Calculated properties

interstitial H in amorphous In-Ge oxide (In:Ge = 5:1) (155-atom sample no. 2) was studied in r2SCAN + transition-state theory (remark: a learned potential made the glass; the activation energy is too high, to judge by measurements on In-Ga-Zn oxides; corrected for the glass's own relaxation), where its E_a of defect diffusion in charge state +1, 100–400 °C equals 1.34 eV and its log D_0 (base 10, D_0 in cm²/s) from the Arrhenius relation D = D_0 exp(-E_a/kT), q = +1, 100 to 400 °C equals -1.7.
Within HSE06 + transition-state theory with r2SCAN prefactors, hydrogen interstitial defect in amorphous In-Si-Zn oxide of metal composition In:Si:Zn = 3:1:2 (145-atom sample no. 5) (remark: a learned potential made the glass; the activation energy is too high, to judge by measurements on In-Ga-Zn oxides) is found to have an E_a of defect diffusion in charge state +1, 100–400 °C of 1.17 eV and a log D_0 (base 10, D_0 in cm²/s) from the Arrhenius relation D = D_0 exp(-E_a/kT), q = +1, 100 to 400 °C of -1.4.
hydrogen interstitial defect in amorphous In-Ga-Mg oxide of metal composition In:Ga:Mg = 1:1:1 (154-atom sample no. 6) was studied in HISS + transition-state theory with r2SCAN prefactors (remark: a learned potential made the glass; the activation energy is too high, to judge by measurements on In-Ga-Zn oxides), where its E_a of defect diffusion in charge state +1, 100–400 °C equals 1.24 eV and its log D_0 (base 10, D_0 in cm²/s) from the Arrhenius relation D = D_0 exp(-E_a/kT), q = +1, 100 to 400 °C equals -0.9.
hydrogen interstitial defect in amorphous In-Ga-Zn oxide of metal composition In:Ga:Zn = 1:2:1 (171-atom sample no. 2) was studied in DD-PBE0 + transition-state theory with r2SCAN prefactors (remark: a learned potential made the glass; the activation energy is too high, to judge by measurements), where its E_a of defect diffusion in charge state +1, 100–400 °C equals 1.19 eV and its log D_0 (base 10, D_0 in cm²/s) from the Arrhenius relation D = D_0 exp(-E_a/kT), q = +1, 100 to 400 °C equals -2.4.
interstitial H in non-crystalline In-Ga oxide of metal ratio In:Ga = 1:2 (180-atom sample no. 1) was studied in HSE06 (relaxed in HSE06) + transition-state theory with r2SCAN prefactors (remark: a learned potential made the glass; the activation energy is too high, to judge by measurements), where its E_a of defect diffusion in charge state +1, 100–400 °C equals 1.28 eV and its log D_0 (base 10, D_0 in cm²/s) from the Arrhenius relation D = D_0 exp(-E_a/kT), q = +1, 100 to 400 °C equals -1.8.
vacant O site in amorphous In–Zn oxide (In:Zn = 1:1) (162-atom sample no. 3) was studied in r2SCAN + transition-state theory (remark: a learned potential made the glass; not checked against measurements; corrected for the glass's own relaxation), where its E_a of defect diffusion in charge state +2, 100–400 °C equals 1.00 eV and its log D_0 (base 10, D_0 in cm²/s) from the Arrhenius relation D = D_0 exp(-E_a/kT), q = +2, 100 to 400 °C equals -2.1.
Within HSE06 (relaxed in HSE06) + transition-state theory with r2SCAN prefactors, interstitial H in non-crystalline In-Sn oxide of metal ratio In:Sn = 5:1 (155-atom sample no. 4) (remark: a learned potential made the glass; the activation energy is too high, to judge by measurements on In-Ga-Zn oxides) is found to have an E_a of defect diffusion in charge state +1, 100–400 °C of 1.44 eV and a log D_0 (base 10, D_0 in cm²/s) from the Arrhenius relation D = D_0 exp(-E_a/kT), q = +1, 100 to 400 °C of -1.4.